Computed values

Measurements on ZrO2 (tetragonal, P42/nmc) find a mean surface energy of 0.9 J/m² (nanostructure, surface enthalpy, nanocrystalline samples, area from XRD crystallite size, oxide melt solution calorimetry). Within DFT-LDA, a (101)-oriented surface of zirconium oxide (ZrO2) [P42/nmc, tetragonal] (11.8 Å slab) (remark: doubtful: it includes the strain energy of another functional's geometry) is found to have a surface energy of 1.5 J/m2.
Within r²SCAN, ordered Mg3PSb0.5As0.5 [C2/m, monoclinic] is found to have a density of states within about 0.4 eV of the Fermi level of 0.068 states/eV per atom.
Within PET-OMat-S (machine-learned potential), ordered Si0.5Ge0.1Sn0.4 [R3m, rhombohedral] is found to have an elastic constant C44 of 32.67 GPa, a Poisson's ratio (Hill average) of 0.229 and a Vickers hardness (empirical estimate) of 5.491 GPa.
Hf2TaNbB8 [Pmmm] was studied in GGA-PBE (remark: doubtful: it includes the strain energy of another functional's geometry), where its formation energy equals -0.9 eV/atom.
BrMo4S15Zr4 [P3m1, trigonal] was studied in PBE+D3(BJ) (remark: doubtful), where its density of states within about 0.4 eV of the Fermi level equals 0.267 states/eV per atom.
Within HSE, a sheet of MgCdCl4 [C2/m] (2 layers) is found to have a theoretical band gap of 5.6 eV.
Within PBE+D4, I substituting for Te (next to 1 Ag, 1 Al and 2 Cd) in AgCd2AlTe4 [Pmm2] (1 in 16) is found to have a density of states within about 0.4 eV of the Fermi level of 0.086 states/eV per atom.
Within PBE+D3, a neutral Ga-site vacancy (V_{Ga}) in a sheet of ordered In0.5Ga0.5S (36-atom supercell, referenced to the pure elements) (remark: doubtful: it includes the strain energy of another functional's geometry) is found to have a formation energy of 2.6 eV.
An Al-on-C substitution (Al_{C}) (site 2 of 2) in C3O8Sn [C2, monoclinic] (sublattice concentration 1/6) was studied in vdW-DF2, where its net spin moment of the cell equals 1 μB and its largest spin moment on one atom equals 0.198 μB.
A Hf-on-vanadium substitution (Hf_{V}) in scandium vanadium nitride (Sc2VN3) [P-3m1, trigonal] (sublattice concentration 1/4) was studied in DFT-LDA, where its density of states within about 0.4 eV of the Fermi level equals 0.335 states/eV per atom.
A (11-20)-oriented surface of lithium iron oxide (LiFeO2) [R-3m, rhombohedral] (5.6 Å slab) was studied in rigid-ion Morse (force field), where its surface energy equals 3.2 J/m2.
Hf2ZrSn3N8 [C2/m] was studied in PBEsol0 (remark: doubtful: it includes the strain energy of another functional's geometry), where its energy of mixing from Hf3Sn3N8 and Zr3Sn3N8 in the R-3m structure equals 0.612 meV/atom.
Within r²SCAN, a neutral Ta-site vacancy (V_{Ta}) in alpha-CTa2 [P-3m1, trigonal] (27-atom host supercell, C-rich regime) (remark: doubtful: it includes the strain energy of another functional's geometry) is found to have a formation energy of 4.4 eV.
Within GGA-PBE, Sc4O3SeS2 [C2] (remark: doubtful) is found to have a mean electron effective mass of 1.83 m_e.
In the lab, Bi2Te3 (R-3m) shows an ionisation energy of 5.3 eV (photoemission threshold). Within PBE+D3(BJ), a 2D slab of bismuth telluride (Bi2Te3) [R-3m, rhombohedral] (1-layer-thick film) is found to have an ionization energy of 5.4 eV.
ordered Zr0.5Ti0.5Si2 [Amm2, orthorhombic] was studied in GGA-PBEsol, where its lattice constant a equals 3.609 Å, its lattice constant b equals 3.596 Å, its lattice constant c equals 14.02 Å, its density equals 4.590 g/cm³, its mean distance to the nearest neighbour equals 2.529 Å and its shortest distance between two atoms equals 2.404 Å.
Within MACE-MPA-0 (machine-learned potential), Ba2Ag4HfZrO8 [P-1] is found to have a bulk modulus of 81 GPa.
A neutral Se-site vacancy (V_{Se}) in ordered CdS0.25Se0.25Te0.5 [R3m, rhombohedral] (32-atom supercell, referenced to the pure elements) was studied in PET-OMAD-S (machine-learned potential), where its formation energy equals 2.6 eV.
Within GGA-PBE, ordered Ga0.2Al0.8As0.6Sb0.4 (11-20) [R3m, rhombohedral] (8.4 Å slab) is found to have a theoretical band gap of 0.9 eV.
Within GGA-PBE, a neutral Co-on-Si antisite (Co_{Si}) (next to 4 Co) in cobalt nickel silicide (Co2NiSi6) [P-3m1, trigonal] (36-atom supercell) is found to have a density of states within about 0.4 eV of the Fermi level of 0.338 states/eV per atom, a spin polarisation near the Fermi level of -3.87 %, a net spin moment of the cell of 1.369 μB and a largest spin moment on one atom of 1.046 μB.
Measurements on SrSnO3 (orthorhombic, Pnma) find a density of 6.56 g/cm³ (powder, X-ray density). cubic SrSnO3 [Pm-3m] was studied in GGA-PBE, where its lattice constant a equals 4.108 Å, its density equals 6.091 g/cm³, its mean distance to the nearest neighbour equals 2.224 Å and its mean distance from Sr to its 12 nearest neighbours equals 2.905 Å.
The (110) surface of L10 FeNi [P4/mmm] (7.0 Å film) was studied in GGA-PBEsol, where its work function equals 4.7 eV.
A Sb-on-S substitution (Sb_{S}) (next to 3 Ta) in tantalum molybdenum sulfide (TaMoS4) [P-6m2, hexagonal] (sublattice concentration 1/16) was studied in rev-vdW-DF2, where its lattice constant a equals 3.218 Å, its lattice constant c equals 12.72 Å, its mean distance from the doped site to its 3 nearest neighbours equals 2.933 Å and its change in volume per atom equals 2.010 %.
Within GGA-PBE, silver phosphide (AgP2) [P21/c, monoclinic] is found to have a shortest distance between two atoms of 2.214 Å.
ordered Hf0.5Zr0.5O2 (100) [I-4m2, tetragonal] (4.0 Å slab) was studied in GGA-PBEsol, where its electron affinity equals 2.8 eV.
CSi2 [C2/m, monoclinic] was studied in PET-OMAD-S (machine-learned potential), where its formation energy equals 0.2 eV/atom.
Within MACE-MPA-0 (machine-learned potential), ordered Sn0.25Ge0.125Si0.625 [Pm, monoclinic] is found to have a shear modulus (Hill average) of 31.25 GPa, a Young's modulus (Hill average) of 82.13 GPa, a highest zone-centre vibration of the computed cell of 412.9 cm⁻¹ and an energy of mixing from Sn3Si5 and Ge3Si5 in the Pm structure of 4.995 meV/atom.
A neutral Cd-site vacancy (V_{Cd}) (site 1 of 2) in magnesium cadmium zinc oxide (MgCdZnO3) [Cm, monoclinic] (36-atom supercell) was studied in PBE+D3, where its net spin moment of the cell equals 2 μB and its largest spin moment on one atom equals 0.411 μB.
Within PET-OMat-S (machine-learned potential), a Co-on-Pt substitution (Co_{Pt}) in L12 Ni3Pt [Pm-3m, cubic] (sublattice concentration 1/8) is found to have a substitution energy of 0.4 eV.
Within PET-OMat-S (machine-learned potential), a neutral C-site vacancy (V_{C}) (site 1 of 3) in AlC3SiTi5 [R3m, rhombohedral] (40-atom supercell, referenced to the pure elements) is found to have a formation energy of 2.5 eV.
Within PBE+D3(BJ), a neutral P-site vacancy (V_{P}) in AlBNP [P-6m2, hexagonal] (48-atom supercell, referenced to the pure elements) is found to have a formation energy of 5.7 eV.
A 2D slab of indium vanadium selenide (InVSe4) [Pmn21, orthorhombic] (1-layer-thick film) was studied in PBE+D3(BJ), where its cleavage energy equals 0.5 J/m2.